crystal	symmetry	system	theory	remark	result
antipolar orthorhombic (Pbca) ZrO2 with Mo on 6.25% of the cation sites and charge-compensating vacancies on 3.12% of the cation sites	-	unstressed, disorder represented by a single Zr29Mo2O64 quasirandom cell	HSE06 on r²SCAN+rVV10 geometries	not checked against measurements	highest filled level relative to the polar Pca21 phase's (aligned at the anions) -0.19 eV; lowest empty level relative to the polar Pca21 phase's (aligned at the anions) -0.05 eV
W in place of Si at the WSi2(110) (tetragonal) / TiN(111) (Ti-terminated) coincidence interface	-	lowest-energy site, 1 antisite per 0.71 nm², 4:9 surface-cell coincidence, twist 0.2°, TiN strain 1.2% and 0.4%	r²SCAN	an idealized interface, with no sites tried inside the TiN	shortest W-Si distance from the antisite atom 2.61 Å; shortest W-W distance from the antisite atom 2.62 Å; shortest W-Ti distance from the antisite atom 2.66 Å; shortest W-N distance from the antisite atom 3.38 Å; Bader charge of the W antisite atom -0.20 e; Hirshfeld magnetic moment of the W antisite atom 0.00 μB
C + Cr system (two neutral atoms in free space)	-	pair energy minus the sum of the isolated-atom energies, lowest state found	scalar-relativistic CCSD(T)	not checked against measurements	interaction energy (1.4 Å apart) -1.861 eV
OH-terminated amorphous HfO2 (6.7 OH nm⁻²)	-	Al atom (bonded to 3 C, and to O of the surface) of intact adsorbed AlMe3, coverage = 0.84/nm2	r²SCAN+rVV10	one small patch, and a learned potential made the glass; a bond of the surface opens	shortest bond length Al-C 1.96 Å; longest bond length Al-C 2.07 Å; bond length Al-O (to the surface) 1.81 Å; height above the adsorbate-free surface's top heavy atom 1.5 Å
Cl + W system (two neutral atoms in free space)	-	pair energy minus the sum of the isolated-atom energies, lowest state found	scalar-relativistic CCSD(T)	not checked against measurements	interaction energy (0.4 Å apart) 3395.6 eV; interaction energy (0.45 Å apart) 2389.5 eV; interaction energy (0.5 Å apart) 1711.3 eV; interaction energy (0.6 Å apart) 938.9 eV; interaction energy (0.7 Å apart) 555.0 eV; interaction energy (0.8 Å apart) 339.4 eV
P_Se point defect in suspended monolayer GaSe	-	-	rev-vdW-DF2	-	most stable charge with Fermi level in mid gap -1 e
Pt5Se4	P21/c, #14	r²SCAN geometry, b < a < c setting	HSE06 + Boltzmann transport with a constant relaxation time	the same calculation in r2SCAN missed its lab check on Hall coefficients for a constant mean free path	ordinary weak-field Hall coefficient at 295 K (negative if electron-like) (averaged over directions) 0.394 ×10⁻¹⁰ m³/C
AlH3F* → AlH2F* + H* on the Al-terminated Al3Ti(110) surface	-	-	rev-vdW-DF2	this method puts whole depositions too far uphill	reaction energy (each species adsorbed separately) -0.10 eV
amorphous In-Ga oxide (In:Ga = 1:5)	-	Ga atom (bonded to 5 O at 1.84 to 2.17 Å), defect-free, quenched sample 1	HSE06 on r²SCAN geometries	such values missed their lab check; a learned potential made the glass; the sign means little, as η is near 1	quadrupole coupling C_Q of ⁷¹Ga -25.5 MHz
nitrogen substituting for oxygen in amorphous InGaZnO4 generated with a cooling rate of 3 K/ps	-	Fermi level at the conduction band edge, reference states ½N2 and ½O2, oxygen site with original nearest neighbors Zn (1.98 Å) and In (2.15, 2.17, 2.19 Å)	r²SCAN	a learned potential made the glass; not checked against measurements, and a related check on crystals missed; one site in one model	formation energy (charge +1) 5.99 eV; formation energy (charge -1) 4.52 eV
in-plane Ru-vacancy migration at the Σ3(112)[1-10] symmetric tilt GB in RuAl (CsCl type)	-	-	RPBE	not checked against measurements	segregation energy from the same defect in bulk RuAl (negative if bound) -0.17 eV
a-InGaZnO (In:Ga:Zn = 3:2:1)	-	O atom (bonded to 1 In and 2 Ga; to 2 Ga without the defect; 2.56 Å from the defect) at interstitial H (charge -1; as H on metal; nearest metals In at 1.7 Å, Zn at 2.8 Å, In at 3.1 Å, Ga at 3.2 Å and Ga at 3.2 Å)	r²SCAN	such values missed their lab check; a learned potential made the glass; usually not the lowest form at this charge	quadrupole coupling C_Q of ¹⁷O 5.55 MHz; field-gradient asymmetry η 0.56
gas-phase reaction Al(CH3CH(CH3)O)(CH3)2 + cyclo[OSiH2OSiH2OSiH2] → Al(OSiH2OSiH2OSiH2CH3)(CH3CH(CH3)O)(CH3)	-	second reactant: a molecular model of a siloxane ring of three Si; surface modeled: silica	transition-state theory with Eckart tunneling on r²SCAN-D4//ωB97X-D3(BJ)	not checked against measurements	log10 of the rate constant in cm³ molecule⁻¹ s⁻¹ (100 °C, high-pressure limit) -20.3; log10 of the rate constant in cm³ molecule⁻¹ s⁻¹ (200 °C, high-pressure limit) -19.5; log10 of the rate constant in cm³ molecule⁻¹ s⁻¹ (300 °C, high-pressure limit) -18.9; log10 of the rate constant in cm³ molecule⁻¹ s⁻¹ (400 °C, high-pressure limit) -18.5
interstitial H at the coincidence interface of tetragonal MoSi2(110) with bcc Ta(110)	-	one solute atom per 1.06 nm², matched at 3:7 surface cells, rotated by 24.7°, Ta strained by 1.4% and -3.1%	r²SCAN	this method missed its lab check; an idealized interface, with no sites tried inside the Ta; the conductor would break within itself first	Rice-Wang change in the work of separation per solute atom (negative if embrittling) (solute on the Ta fracture surface) -0.66 eV; change in the work of separation per area (solute on the Ta fracture surface) -0.10 J/m²
Si(GeH3)2F–GeH3 molecule in water	-	prior to attack on the bond marked by the dash	ωB97M-V/SMD//B3LYP-D4	-	Si-Ge Wiberg bond order (bond to the leaving group) 0.96; intrinsic atomic orbital charge on the central Si 0.66 e; intrinsic atomic orbital charge on the leaving Ge 0.22 e; HOMO energy -9.369 eV; LUMO energy (may be a diffuse state) 0.853 eV
reaction 1/2 [RhCl(CO)2]2(g) + 1/4 Si2H6(g) → Rh(s) + 1/2 SiCl2(g) + 2 CO(g) + 3/4 H2(g)	-	-	r²SCAN+rVV10//rev-vdW-DF2	this method missed its lab check, putting depositions too far uphill	electronic reaction energy 1.76 eV; reaction free energy with each gas at 1 bar (200 °C) -0.03 eV; reaction free energy with each gas at 1 bar (300 °C) -0.37 eV; reaction free energy with each gas at 1 bar (400 °C) -0.71 eV